Calculated properties

Formula, Symmetry, Method, Remark, Mixing enthalpy with respect to Cmcm ZrSe5 and Cmcm HfSe5 [meV/atom]
HfZrSe10, Amm2, revTPSS, doubtful: it includes the strain energy of another functional's geometry, 0.106